{"formula": "a-In–Ga–Zn–O with cation ratio In:Ga:Zn = 2:3:1", "case": "O atom (neighbours Ga at 1.88 Å (which has 4 O), In at 2.05 Å (5 O), In at 2.36 Å (7 O), In at 2.44 Å (6 O); 2.31 Å from the defect) at an O vacancy (charge +2; the missing O was bonded to 3 In and 1 Ga; nearest metals In at 2.4 Å, In at 2.4 Å, In at 2.5 Å, Ga at 2.6 Å and Ga at 2.6 Å), 1 eV broadening, energy scale calibrated to ZnO's measured peak", "xc": "r2SCAN with half a core hole", "remark": "not checked against measurements; a learned potential made the glass; includes a lasting rearrangement of the glass", "O K-edge XANES peak height (absolute cross section, peak 1 of 4) [Mb]": 1.24, "σ_abs at O K-edge peak 2 of 4 [Mb]": 0.98, "O K-edge XAS peak height (absolute cross section, 3rd of 4 peaks) [Mb]": 0.86, "O K-edge XAS intensity at the top of peak 4 of 4 (as a cross section) [Mb]": 0.48}
{"formula": "(111)-oriented germanium in which every top surface atom carries one H atom", "case": "etch step (*Ge)GeCl3 → *GeCl + GeCl2(g) (GeCl2 leaving; once the site has reacted with 2 HCl), 1.25 nm² cell", "xc": "r2SCAN+rVV10", "remark": "so low a frequency is only rough", "lower bound on the magnitude of the TS imaginary frequency [cm⁻¹]": 59}
{"formula": "(101)-oriented alpha-cristobalite SiO₂ with 4.9 Q3 Si-OH surface sites per nm²", "case": "band of the bend of CH bonded to two C (mixed with the skeletal bend at C bonded to two C and Si; the 7th highest in wavenumber of 8 such; one mode per cell) at the reacting site after the step O-H* + SiPh(OMe)3 → O-SiPh(OMe)2* + MeOH, 1.6 nm² cell", "xc": "r2SCAN+rVV10", "remark": "the product may have lower forms", "portion of the band attributable to the stated motion [%]": 44}
{"formula": "HF + In(OH)₂(NHInCl₂(H₂O))(H₂O) → In(OH)₂(NH₂)(H₂O) + InFCl₂(H₂O) in aqueous solution", "case": "undissociated molecules at 1 mol/L in pure water, no explicit solvent", "xc": "PBE0-D3(BJ)/SMD//B3LYP-D4", "remark": "checked against only a few measurements; the continuum hydrates HF too weakly", "change in Gibbs energy on reaction at 25 °C [kJ/mol]": -17.4}
{"formula": "a-In–Ga–Zn–O with cation ratio In:Ga:Zn = 5:1:6", "case": "90 O atoms, defect-free, quenched sample 6", "xc": "HSE06 on r2SCAN geometries", "remark": "such values missed their lab check; a learned potential made the glass", "site-averaged absolute value of C_Q for ¹⁷O (all O sites) [MHz]": 3.07, "mean absolute ¹⁷O quadrupolar coupling constant C_Q over the 24 sites coordinated by 3 metal atoms [MHz]": 4.28, "mean absolute ¹⁷O quadrupolar coupling constant C_Q over the 65 sites coordinated by 4 metal atoms [MHz]": 2.63}
{"formula": "shorted metal-ferroelectric-metal structure of Pca2_1 Hf₀.₅Zr₀.₅O₂(001) with W(110) as top and bottom electrodes", "case": "8 cation planes thick, ordered alloy, bcc W strained to fit the film, abrupt single-domain model, polarization counted from cubic fluorite, with Ti in place of the metal of the electrode's first plane at its top interface, polarized toward the top interface", "xc": "spin-polarized r2SCAN+rVV10 on geometries relaxed without spin", "remark": "the same calculation in HSE06 missed its lab check; a band edge is near the Fermi level in r2SCAN+rVV10, so carriers may spill into the film; electrons in the film probably pin an interface's barrier", "Schottky barrier for electrons ΦBn (P away from the contact) [eV]": 1.37, "electron injection barrier at the electrode to which the polarization points [eV]": 0.26, "hole barrier Φh at the interface with negative bound polarization charge [eV]": 3.21, "hole barrier height for polarization directed toward the interface [eV]": 4.32}
{"formula": "Br_Ni in FM Ni(100) (site depth 1.7 Å)", "case": "Br relaxes off the site", "xc": "BEEF-vdW on rescaled rev-vdW-DF2 geometries", "remark": "the same calculation in rev-vdW-DF2 missed its lab check on pure metals; metastable, as the impurity lies over 1 eV lower away from the site", "substitution energy with Br referenced to HBr(g) − ½ H₂(g) and Ni to ferromagnetic bulk Ni [eV]": 2.75, "energy of segregation from the corresponding site 5.2 Å deep to this site (negative if favorable) [eV]": -0.06}
{"formula": "V_O + F near the interface of o-Hf₀.₅Zr₀.₅O₂(100) on amorphous SiO₂", "case": "1.9 Å into the amorphous SiO2 from interface 1", "xc": "HISS", "remark": "one site in one model; a metastable level in HSE06; the same calculation in HSE06 missed its lab check", "trap level Et(+1/0) referenced to EV of orthorhombic Hf₀.₅Zr₀.₅O₂ [eV]": 5.16, "trap level Et(0/-1) referenced to EV of orthorhombic Hf₀.₅Zr₀.₅O₂ [eV]": 2.87}
{"formula": "zircon-type HfSiO₄", "case": "nearest-neighbor Si_Hf–Y_Hf pair, charge -2, spin 1/2, about C1 symmetry, nucleus: O with 2 Si at 1.65 to 1.70 Å and 1 Y at 2.39 Å, 1.7 Å from the atom with the most spin", "xc": "PBEsol on HSE06 geometries", "isotropic ¹⁷O HFCC [MHz]": -64.5, "anisotropic part b of the ¹⁷O hyperfine interaction (A∥ = a_iso + 2b) [MHz]": -6.99, "¹⁷O NQCC [MHz]": -5.43, "net unpaired spin inside the atomic Voronoi polyhedron [electrons]": 0.045}
{"formula": "a-In–Ga–Zn–O with cation ratio In:Ga:Zn = 1:1:2", "case": "O atom (bonded to 3 In and 1 Zn; 3.58 Å from the defect) at interstitial H (charge -1; as a hydroxyl; nearest metals Zn at 2.5 Å, Zn at 2.6 Å, Ga at 2.7 Å, In at 2.9 Å and Zn at 3.0 Å)", "xc": "r2SCAN", "remark": "such values missed their lab check; a learned potential made the glass; metals trap two of the electrons, and in HSE06 such forms are almost never as stable as charge +1; includes a lasting rearrangement of the glass", "C_Q (e²qQ/h) of ¹⁷O [MHz]": -2.84, "EFG tensor asymmetry": 0.46}
{"formula": "extra Co atom in amorphous sp²-bonded BN", "case": "mean over cells' lowest sites", "xc": "DD-PBE0 on r2SCAN geometries", "remark": "not checked against measurements; the glass is a bond-switching model; charge or spin leaves the guest in some cells", "(2+/1+) defect level above the top of the valence band [eV]": 1.91}
{"formula": "isolated Co adatom on Pt(111) covered with 0.25 ML of I", "xc": "PBEsol", "remark": "the same calculation in r2SCAN+rVV10 missed its lab check on metal adatoms; the added element's arrangement is assumed; one such structure, met by chance", "Ead from the free atom, after surface incorporation or rearrangement [eV]": -5.076}
{"formula": "clean Cu(111) surface", "case": "surface Cu atom (bonded to 9 Cu, and to Br of the adsorbate; 0.1 Å above the adsorbate-free surface's top heavy atom; one of 6 alike) beside reacted GaBr3 (split into BrGa (on Cu) and 2 × Br (on Cu)), coverage 1.14 per nm²", "xc": "RPBE ΔSCF on r2SCAN+rVV10 geometries", "remark": "its lab check passed, but had no case like this; other products may be lower", "EB(Cu 2p3/2) (EF = 0, calibrated to one experimental line) [eV]": 932.60, "XPS chemical shift of Cu 2p3/2 from the substrate component [eV]": -0.21}
{"formula": "Rh", "sg": "Fm-3m", "case": "randomly placed Hf atoms on Rh sites, 12.0 per 100 lattice sites", "xc": "PBEsol", "atomic RMSD from ideal lattice sites [angstrom]": 0.08, "peak principal strain w.r.t. the perfect crystal of equal volume, any cell, error up to 2 percentage points [%]": 0.2}
{"formula": "AlN", "case": "nearest-neighbor Sc_Al–V_N pair, charge -2, spin 1/2, about C1 symmetry, nucleus: Al with 3 N at 1.93 to 1.96 Å, 2.77 Å from the atom with the most spin", "xc": "r2SCAN on HSE06 geometries", "remark": "the isotropic part lacks core polarization", "²⁷Al isotropic hyperfine coupling constant [MHz]": -32.6, "²⁷Al anisotropic hyperfine constant b (A∥ = a + 2b) [MHz]": 6.26}
{"formula": "homogeneous gas-phase protolytic reaction between BBrI₂ and HI producing BI₃ and HBr", "xc": "r2SCAN-D4//ωB97X-D3(BJ)", "remark": "the same calculation in ωB97M-V missed its lab check on activation energies", "activation enthalpy at 298 K relative to the separated reactants on the singlet surface [kJ/mol]": 74.0}
{"formula": "clean Mo(100) + 7.6 S/nm²", "case": "recoil ejection of S from the surface, kick along the outward normal to the S atom, which has 5 S-Mo bonds to the surface and is outermost, 0.79 nm² cell at 0 K, one trajectory after a recoil of 5.938 eV", "xc": "r2SCAN molecular dynamics", "max. S restoring force [eV/Å]": 3.24, "upward displacement of the S atom at maximum force [angstrom]": 1.06, "ejection angle from the surface normal as the S clears the surface [deg]": 0, "in-plane kinetic energy of S on leaving the surface [eV]": 0.00, "slab KE as S clears the surface [eV]": 0.50, "maximum displacement magnitude among slab atoms when the S recoil has just cleared the surface [angstrom]": 0.21}
{"formula": "BN", "sg": "F4̄3m, cubic", "case": "nearest-neighbor Si_B–V_B pair, in its lowest form at each charge", "xc": "HSE06", "remark": "not checked against measurements", "change in defect formation energy at -1.5% volumetric strain under hydrostatic deformation, charge state 0 [meV]": 288, "change in defect formation energy at +1.5% volumetric strain under hydrostatic deformation, charge state 0 [meV]": -291, "change in defect formation energy at -2% biaxial strain in the (001) plane, most favorable orientation, charge state 0 [meV]": 374, "change in defect formation energy at +2% biaxial strain in the (001) plane, most favorable orientation, charge state 0 [meV]": -722, "E_form(ε = -1%) − E_form(ε = 0), uniaxial σ ∥ [110], q = 0, lowest-energy orientation [meV]": 101, "E_form(ε = +1%) − E_form(ε = 0), uniaxial σ ∥ [110], q = 0, lowest-energy orientation [meV]": -190}
{"formula": "Cd-substituted ZnS in the zinc blende structure, with a Cd cation site fraction of 25%", "case": "stress-free, one quasi-random Zn36Cd12S48 cell", "xc": "PBEsol", "remark": "not checked against measurements", "energy relative to the wurtzite phase [meV per formula unit]": -2.6}
{"formula": "gas-phase dissociative ionization e⁻ + Pt(CO)2(PMe3) → Pt(CO)2⁺ + PMe3 + 2 e⁻", "xc": "B2GP-PLYP-D3(BJ)//ωB97X-D3(BJ)", "remark": "not checked against measurements", "Eth (thermochemical, 0 K) [eV]": 10.73}
{"formula": "amorphous LaAlO3", "case": "one H2 molecule, at one cell's bottleneck, in a ring of 1 Al, 3 La and 4 O atoms, centred 1.83 Å from the nearest atom of the undisturbed glass, closest contact H to O 1.89 Å", "xc": "r2SCAN on r2SCAN+rVV10 geometries", "remark": "not checked against measurements; a learned potential made the glass; for the intact gas, which may also react with the glass; a lower path may be missing; a structure isn't fully relaxed", "diffusion energy barrier ΔE_diff (top of the easiest pathway through the glass, with the lowest-energy site as zero) [eV]": 1.36}
{"formula": "amorphous In-Ga-Zn oxide (In:Ga:Zn = 4:1:1)", "case": "H on metal at an O vacancy holding one H (charge -1; with two electrons trapped on metals)", "xc": "HSE06 on r2SCAN geometries", "remark": "such values missed their lab check, which had only other elements; a learned potential made the glass; most sites may ionize in a larger cell; some sites aren't minima in HSE06; some sites include a lasting rearrangement of the glass; most sites are probably less stable than at charge +1", "⟨abs(C_Q)⟩ of ²H over 4 sites bonded to 3 In [MHz]": 0.042, "²H NQCC magnitude abs(C_Q), averaged over the 3 sites where it is bonded to 1 In and 1 Ga [MHz]": 0.082, "²H NQCC magnitude abs(C_Q), averaged over the 4 sites where it is bonded to 1 In and 1 Zn [MHz]": 0.068}
{"formula": "gas-phase dissociative ionization e⁻ + InMe(SMe) → InMe + SMe⁺ (rearranged) + 2 e⁻", "xc": "PBE0-D3(BJ)//ωB97X-D3(BJ)", "remark": "not checked against measurements", "Eth (thermochemical, 0 K) [eV]": 9.62}
{"formula": "monoclinic HfO₂", "sg": "P2₁/c, monoclinic", "case": "nearest-neighbor Mg_Hf–W_Hf pair, charge -2, spin 1, about C1 symmetry, nucleus: Hf with 7 O at 2.06 to 2.25 Å, 3.41 Å from the atom with the most spin", "xc": "r2SCAN on HSE06 geometries", "net unpaired spin inside the atomic Voronoi polyhedron [electrons]": 0.006}